Task: estimate the HISS result for tetragonal ZnAl<sub>3</sub> (110) (space group P4/mmm) (8.0 Å thick film).
Answer: density of states within about 0.2 eV of the Fermi level 0.350 states/eV per atom

Task: estimate the DFT-r2SCAN result for FeRh4 (space group I4/mmm) (remark: not the ground state).
Answer: density of states within about 0.2 eV of the Fermi level 1.176 states/eV per atom, spin polarisation near the Fermi level -10.20 % and largest spin moment on one atom 3.289 μB